Relaxed structures from a DFT study of interstitial B at the 30° Shockley partial in C (Fd-3m)

They can include metastable forms and reference structures, such as a clean host or a free molecule. Learned potentials proposed many of the starting structures, and made any amorphous part.

The host after the guest has left (C576), relaxed in r2SCAN:
576
Lattice="13.4648 -12.3769 0.6472 12.7765 12.3769 -0.4994 0 0 10.0687" pbc="T T T"
C 7.842 5.951 -0.196
C 10.804 3.871 -0.063
C 16.623 4.37 -0.06
C 12.244 5.928 -0.061
C 16.61 5.903 -0.077
C 13.704 6.429 -0.051
C 18.056 6.416 -0.117
C 9.298 6.49 -0.137
C 9.289 8.097 -0.137
C 10.783 8.543 -0.068
C 9.399 1.793 -0.026
C 13.773 1.802 0.02
C 10.843 2.323 -0.018
C 15.211 2.315 0.003
C 15.18 3.856 -0.034
C 12.259 4.382 -0.047
C 13.711 7.97 -0.04
C 15.167 8.471 -0.044
C 15.194 10.011 -0.01
C 10.814 10.083 -0.02
C 12.321 10.569 0.018
C 8.116 -0.29 0.135
C 12.392 -0.258 0.09
C 9.505 0.243 0.078
C 13.826 0.257 0.074
C 8.139 -1.855 0.21
C 6.734 -3.949 0.319
C 19.793 -3.824 0.341
C 6.734 -2.46 0.307
C 19.598 -2.334 0.26
C 5.28 -4.44 0.38
C 3.854 -1.862 0.468
C 3.893 -0.281 0.559
C 2.517 0.254 0.621
C 2.639 1.819 0.741
C 25.915 -0.246 0.764
C 24.521 0.301 0.801
C 4.135 2.32 0.802
C 4.162 3.868 0.86
C 21.684 2.369 1.028
C 21.686 3.899 1.03
C 5.642 4.369 0.97
C 7.11 6.479 1.022
C 8.601 3.861 1.128
C 18.789 4.398 1.138
C 18.782 5.919 1.124
C 10.044 5.954 1.144
C 21.404 -0.461 1.226
C 6.029 -0.438 1.202
C 7.183 1.752 1.151
C 20.255 1.849 1.181
C 8.636 2.306 1.182
C 17.375 2.326 1.234
C 12.997 3.863 1.226
C 17.351 3.865 1.193
C 10.059 4.391 1.165
C 14.446 4.372 1.221
C 14.433 5.911 1.206
C 15.883 6.417 1.191
C 11.511 6.452 1.184
C 11.517 8.001 1.196
C 15.887 7.951 1.196
C 12.991 8.494 1.223
C 14.563 -0.258 1.347
C 11.652 0.257 1.338
C 15.99 0.259 1.331
C 11.588 1.804 1.268
C 15.943 1.804 1.27
C 13.032 2.319 1.264
C 13.031 10.034 1.265
C 14.496 10.541 1.273
C 11.786 -10.52 1.394
C 13.23 -10.014 1.391
C 13.25 -8.476 1.434
C 14.706 -7.97 1.448
C 13.222 -3.86 1.445
C 13.186 -2.318 1.413
C 10.282 -1.814 1.422
C 14.625 -1.802 1.406
C 10.223 -0.267 1.363
C 18.854 -0.243 1.385
C 7.347 0.206 1.352
C 10.355 -7.961 1.483
C 10.351 -6.43 1.49
C 14.707 -6.429 1.466
C 11.797 -5.913 1.467
C 16.165 -5.921 1.494
C 11.78 -4.376 1.456
C 16.147 -4.376 1.485
C 8.882 -3.886 1.503
C 17.602 -3.858 1.521
C 8.857 -2.346 1.469
C 17.556 -2.317 1.484
C 19.026 -1.769 1.494
C 19.108 -6.438 1.607
C 7.454 -5.945 1.573
C 7.448 -4.424 1.564
C 20.564 -4.31 1.648
C 6.009 -1.912 1.553
C 4.556 -3.924 1.662
C 22.017 -3.735 1.723
C 4.574 -2.397 1.673
C 20.181 0.333 1.666
C 4.744 0.213 1.793
C 22.099 -2.075 1.893
C 23.612 -1.749 1.918
C 1.802 -0.267 1.862
C 0.395 0.268 1.898
C 23.767 -0.213 2.033
C 22.368 0.303 2.134
C 4.87 1.768 2.057
C 22.402 1.859 2.222
C 6.387 2.254 2.299
C 6.383 3.834 2.277
C 7.853 4.372 2.343
C 20.961 4.414 2.311
C 7.846 5.944 2.317
C 19.512 2.424 2.409
C 19.507 3.917 2.38
C 16.61 5.906 2.442
C 18.056 6.421 2.403
C 9.309 6.473 2.371
C 9.317 8.049 2.38
C 9.39 1.791 2.494
C 13.773 1.804 2.538
C 18.094 1.83 2.495
C 10.84 2.32 2.499
C 15.21 2.318 2.522
C 10.804 3.869 2.452
C 15.18 3.858 2.485
C 12.259 4.381 2.469
C 16.623 4.373 2.459
C 12.246 5.926 2.454
C 13.705 6.429 2.465
C 13.714 7.97 2.475
C 10.803 8.521 2.451
C 15.172 8.473 2.472
C 15.207 10.015 2.505
C 10.861 10.061 2.51
C 12.334 10.56 2.543
C 13.933 -10.541 2.633
C 12.396 -0.257 2.608
C 16.705 -0.252 2.619
C 9.466 0.245 2.608
C 13.827 0.259 2.593
C 18.096 0.265 2.585
C 11.065 -10.006 2.684
C 15.398 -10.031 2.656
C 11.076 -8.472 2.719
C 15.429 -8.488 2.706
C 12.526 -7.962 2.705
C 12.525 -6.425 2.72
C 13.976 -5.914 2.721
C 9.612 -4.39 2.75
C 13.958 -4.374 2.713
C 11.049 -3.865 2.716
C 15.407 -3.861 2.723
C 11.017 -2.324 2.683
C 15.366 -2.319 2.689
C 8.117 -1.836 2.732
C 12.449 -1.803 2.66
C 16.808 -1.798 2.699
C 8.024 -0.299 2.663
C 16.9 -7.985 2.752
C 8.182 -6.445 2.808
C 16.904 -6.434 2.77
C 9.625 -5.922 2.762
C 18.373 -5.919 2.831
C 18.364 -4.359 2.814
C 6.715 -3.906 2.841
C 6.701 -2.358 2.828
C 5.276 -4.429 2.9
C 19.84 -3.817 2.874
C 19.847 -2.261 2.86
C 3.889 -1.862 2.983
C 21.414 -1.737 3.149
C 3.999 -0.303 3.065
C 2.564 0.247 3.122
C 25.893 -0.251 3.281
C 24.485 0.287 3.316
C 20.256 0.424 3.256
C 2.65 1.813 3.253
C 4.14 2.311 3.314
C 21.61 -0.19 3.371
C 4.165 3.863 3.374
C 21.684 2.398 3.516
C 21.689 3.912 3.54
C 5.643 4.363 3.485
C 7.112 6.457 3.542
C 20.256 1.896 3.595
C 8.598 3.854 3.646
C 18.783 5.915 3.649
C 7.161 1.743 3.679
C 8.629 2.299 3.702
C 12.998 3.863 3.744
C 17.353 3.865 3.716
C 10.06 4.383 3.683
C 14.447 4.371 3.74
C 18.791 4.391 3.665
C 10.05 5.938 3.663
C 14.433 5.909 3.725
C 11.517 6.442 3.703
C 15.883 6.415 3.711
C 15.885 7.948 3.716
C 11.528 7.985 3.717
C 12.997 8.488 3.742
C 18.946 -0.22 3.814
C 11.656 0.258 3.848
C 11.59 1.805 3.785
C 15.945 1.805 3.793
C 13.033 2.32 3.782
C 17.377 2.327 3.755
C 13.041 10.03 3.784
C 14.501 10.538 3.789
C 11.769 -10.529 3.911
C 13.22 -10.018 3.908
C 13.186 -2.317 3.931
C 10.283 -1.814 3.934
C 14.624 -1.802 3.925
C 10.23 -0.266 3.872
C 14.563 -0.257 3.873
C 7.271 0.203 3.936
C 15.99 0.26 3.857
C 13.245 -8.479 3.951
C 10.355 -7.956 3.998
C 14.704 -7.97 3.965
C 10.352 -6.427 4.007
C 14.708 -6.428 3.983
C 11.796 -5.912 3.984
C 16.169 -5.918 4.011
C 11.78 -4.375 3.974
C 16.154 -4.371 4
C 8.882 -3.886 4.014
C 13.222 -3.859 3.962
C 17.617 -3.849 4.034
C 8.858 -2.346 3.981
C 17.584 -2.302 3.99
C 19.057 -1.754 4.011
C 19.111 -6.447 4.124
C 7.455 -5.946 4.084
C 7.448 -4.425 4.072
C 20.583 -4.357 4.177
C 4.553 -3.928 4.186
C 4.564 -2.406 4.211
C 5.984 -1.911 4.164
C 22.069 -3.855 4.283
C 22.116 -2.321 4.347
C 23.618 -1.804 4.422
C 1.805 -0.27 4.368
C 4.666 0.218 4.376
C 0.387 0.264 4.402
C 5.974 -0.436 4.526
C 23.733 -0.239 4.545
C 22.321 0.311 4.576
C 4.849 1.776 4.585
C 22.382 1.861 4.723
C 6.379 2.263 4.82
C 6.379 3.832 4.797
C 20.964 4.405 4.83
C 7.848 5.928 4.84
C 19.551 2.321 4.928
C 19.529 3.87 4.904
C 7.853 4.366 4.863
C 9.319 6.445 4.903
C 18.058 6.413 4.923
C 9.33 7.987 4.91
C 9.399 1.792 5.01
C 18.126 1.811 5.01
C 10.843 2.323 5.017
C 15.214 2.317 5.042
C 10.806 3.87 4.973
C 15.181 3.856 5.004
C 12.261 4.38 4.989
C 16.625 4.369 4.979
C 12.247 5.923 4.975
C 16.611 5.902 4.961
C 13.706 6.426 4.985
C 13.714 7.966 4.996
C 10.808 8.5 4.974
C 15.168 8.469 4.991
C 10.856 10.042 5.024
C 15.197 10.009 5.025
C 13.929 -10.546 5.145
C 12.392 -0.257 5.128
C 16.762 -0.254 5.118
C 9.505 0.243 5.113
C 13.826 0.258 5.113
C 18.208 0.277 5.078
C 13.774 1.803 5.058
C 12.334 10.553 5.058
C 11.053 -10.01 5.196
C 15.398 -10.035 5.169
C 11.072 -8.475 5.235
C 15.428 -8.491 5.22
C 12.523 -7.964 5.221
C 12.524 -6.426 5.236
C 13.976 -5.914 5.237
C 13.959 -4.373 5.228
C 11.047 -3.865 5.233
C 15.41 -3.859 5.237
C 11.014 -2.323 5.2
C 15.374 -2.316 5.2
C 8.139 -1.855 5.245
C 12.447 -1.803 5.178
C 16.823 -1.796 5.205
C 8.116 -0.29 5.17
C 16.899 -7.989 5.267
C 8.179 -6.446 5.327
C 16.904 -6.438 5.284
C 9.623 -5.923 5.28
C 18.373 -5.925 5.346
C 9.609 -4.389 5.267
C 18.363 -4.365 5.326
C 6.734 -2.461 5.343
C 5.28 -4.442 5.419
C 6.734 -3.95 5.355
C 19.838 -3.834 5.383
C 19.836 -2.266 5.356
C 3.855 -1.864 5.503
C 21.399 -1.791 5.542
C 3.894 -0.283 5.592
C 21.599 -0.242 5.717
C 2.518 0.251 5.653
C 25.888 -0.258 5.793
C 24.465 0.272 5.827
C 2.639 1.817 5.774
C 4.134 2.318 5.835
C 4.161 3.864 5.893
C 21.685 2.377 6.045
C 5.64 4.362 6.003
C 21.686 3.899 6.06
C 7.107 6.451 6.059
C 6.029 -0.438 6.237
C 7.183 1.75 6.187
C 20.277 1.827 6.197
C 8.636 2.304 6.219
C 8.602 3.856 6.166
C 17.362 3.855 6.232
C 10.061 4.384 6.209
C 18.802 4.37 6.182
C 10.049 5.939 6.192
C 14.434 5.909 6.244
C 18.789 5.904 6.166
C 11.516 6.442 6.227
C 15.885 6.415 6.228
C 15.888 7.949 6.233
C 11.525 7.986 6.241
C 11.589 1.805 6.305
C 15.959 1.8 6.307
C 13.033 2.319 6.3
C 17.395 2.316 6.272
C 12.998 3.862 6.263
C 14.448 4.371 6.258
C 12.995 8.488 6.263
C 13.039 10.029 6.302
C 14.499 10.538 6.308
C 11.761 -10.538 6.422
C 13.217 -10.024 6.421
C 13.188 -2.317 6.445
C 14.628 -1.802 6.437
C 10.223 -0.267 6.399
C 14.578 -0.258 6.383
C 18.934 -0.249 6.363
C 7.347 0.205 6.387
C 11.653 0.258 6.374
C 16.02 0.259 6.365
C 20.329 0.293 6.368
C 13.243 -8.482 6.466
C 10.353 -7.963 6.516
C 14.703 -7.974 6.48
C 10.35 -6.431 6.524
C 14.706 -6.431 6.498
C 11.796 -5.914 6.5
C 16.166 -5.923 6.526
C 11.779 -4.376 6.49
C 16.15 -4.377 6.513
C 8.881 -3.887 6.538
C 13.223 -3.859 6.477
C 17.607 -3.86 6.545
C 8.857 -2.347 6.504
C 17.57 -2.316 6.495
C 10.281 -1.814 6.457
C 19.023 -1.787 6.52
C 19.107 -6.452 6.641
C 7.456 -5.951 6.611
C 7.448 -4.427 6.601
C 6.01 -1.913 6.588
C 20.57 -4.368 6.69
C 4.557 -3.925 6.698
C 4.574 -2.398 6.709
C 22.055 -3.862 6.784
C 22.072 -2.336 6.78
C 4.744 0.213 6.827
C 23.599 -1.81 6.925
C 1.802 -0.269 6.889
C 0.393 0.264 6.92
C 22.336 0.295 7.048
C 23.725 -0.256 7.074
C 4.869 1.767 7.091
C 22.401 1.844 7.237
C 6.386 2.253 7.334
C 6.382 3.831 7.314
C 19.531 3.865 7.434
C 7.852 4.369 7.383
C 20.967 4.396 7.351
C 7.843 5.938 7.361
C 18.06 6.413 7.438
C 9.305 6.469 7.431
C 9.302 8.051 7.436
C 9.39 1.791 7.53
C 18.129 1.803 7.539
C 10.84 2.32 7.537
C 19.555 2.324 7.475
C 10.803 3.869 7.493
C 15.184 3.855 7.52
C 12.26 4.38 7.508
C 16.629 4.366 7.494
C 12.246 5.925 7.495
C 16.613 5.902 7.477
C 13.705 6.428 7.503
C 13.714 7.97 7.514
C 10.793 8.521 7.496
C 15.172 8.473 7.508
C 15.208 10.015 7.54
C 10.84 10.06 7.533
C 12.4 -0.257 7.642
C 16.759 -0.259 7.647
C 21.038 -0.228 7.648
C 9.465 0.245 7.644
C 13.835 0.257 7.626
C 18.196 0.262 7.622
C 13.778 1.802 7.573
C 15.219 2.314 7.556
C 12.33 10.561 7.568
C 13.93 -10.544 7.661
C 11.06 -10.014 7.711
C 15.396 -10.033 7.686
C 15.426 -8.491 7.738
C 12.523 -7.965 7.737
C 13.957 -4.374 7.744
C 11.049 -3.867 7.75
C 11.018 -2.325 7.717
C 15.367 -2.318 7.713
C 12.451 -1.803 7.693
C 16.81 -1.802 7.717
C 8.023 -0.299 7.698
C 11.073 -8.477 7.751
C 16.896 -7.989 7.785
C 8.183 -6.456 7.845
C 12.523 -6.427 7.752
C 16.899 -6.441 7.802
C 9.625 -5.927 7.797
C 13.975 -5.915 7.753
C 9.611 -4.393 7.784
C 18.348 -4.378 7.84
C 15.406 -3.862 7.752
C 19.775 -2.308 7.84
C 8.116 -1.837 7.766
C 18.364 -5.93 7.862
C 5.278 -4.432 7.935
C 6.715 -3.908 7.876
C 19.809 -3.847 7.893
C 6.701 -2.359 7.863
C 21.242 -1.747 7.86
C 3.889 -1.862 8.018
C 3.998 -0.302 8.098
C 2.564 0.248 8.153
C 25.91 -0.251 8.298
C 24.519 0.292 8.326
C 2.65 1.813 8.285
C 4.139 2.311 8.348
C 4.163 3.863 8.408
C 5.641 4.364 8.52
C 21.7 2.364 8.573
C 21.692 3.893 8.58
C 7.105 6.468 8.578
C 7.161 1.744 8.714
C 20.298 1.809 8.744
C 8.628 2.3 8.738
C 8.597 3.857 8.684
C 17.359 3.855 8.749
C 10.057 4.388 8.724
C 18.8 4.374 8.7
C 18.787 5.907 8.68
C 10.042 5.952 8.706
C 15.883 6.415 8.744
C 11.51 6.451 8.743
C 11.59 1.804 8.819
C 15.954 1.799 8.825
C 13.034 2.319 8.815
C 17.39 2.315 8.791
C 12.998 3.862 8.778
C 14.447 4.371 8.773
C 14.433 5.909 8.759
C 15.885 7.948 8.75
C 11.516 8 8.755
C 12.991 8.494 8.778
C 13.031 10.036 8.816
C 14.498 10.542 8.823
C 11.78 -10.526 8.933
C 13.225 -10.015 8.937
C 10.23 -0.266 8.905
C 14.573 -0.259 8.901
C 18.94 -0.261 8.931
C 20.38 0.238 8.89
C 11.656 0.257 8.881
C 16.009 0.256 8.885
C 13.247 -8.477 8.983
C 10.357 -7.964 9.034
C 14.703 -7.971 8.998
C 10.352 -6.432 9.041
C 14.705 -6.43 9.016
C 11.797 -5.914 9.018
C 16.162 -5.924 9.043
C 11.78 -4.376 9.008
C 16.143 -4.38 9.031
C 8.883 -3.888 9.048
C 13.223 -3.86 8.995
C 8.859 -2.347 9.015
C 13.188 -2.318 8.963
C 17.541 -2.319 9.004
C 10.283 -1.814 8.968
C 14.627 -1.803 8.955
C 18.993 -1.798 9.036
C 7.271 0.204 8.971
C 7.456 -5.952 9.117
C 7.449 -4.428 9.106
C 17.593 -3.865 9.062
C 19.104 -6.445 9.158
C 20.552 -4.329 9.206
C 4.553 -3.927 9.219
C 4.564 -2.405 9.245
C 5.984 -1.91 9.198
C 21.991 -1.936 9.209
C 21.992 -3.751 9.311
C 23.586 -1.72 9.413
C 1.81 -0.267 9.4
C 4.665 0.219 9.411
C 0.4 0.27 9.432
C 5.974 -0.435 9.56
C 23.827 -0.2 9.561
C 22.545 0.421 9.615
C 4.848 1.778 9.62
C 21.447 -0.48 9.837
C 22.437 1.871 9.786
C 6.379 3.839 9.831
C 6.379 2.266 9.854
C 19.526 3.872 9.946
C 7.851 4.376 9.898
C 20.964 4.399 9.867
C 19.548 2.324 9.991
C 18.179 0.264 10.147
C 18.119 1.806 10.054
C 13.934 -10.541 10.177
C 11.082 -9.987 10.238
C 15.399 -10.033 10.202
C 11.015 -2.324 10.234
C 15.368 -2.319 10.237
C 12.448 -1.804 10.211
C 16.811 -1.801 10.242
C 16.744 -0.257 10.165
C 11.085 -8.466 10.271
C 15.428 -8.491 10.254
C 12.529 -7.957 10.256
C 16.897 -7.99 10.302
C 12.527 -6.423 10.271
C 16.898 -6.442 10.32
C 9.623 -5.925 10.314
C 13.976 -5.913 10.272
C 9.609 -4.39 10.301
C 13.958 -4.373 10.263
C 11.047 -3.866 10.267
C 15.407 -3.861 10.273
C 8.181 -6.449 10.361
C 18.36 -5.93 10.381
C 18.334 -4.382 10.361
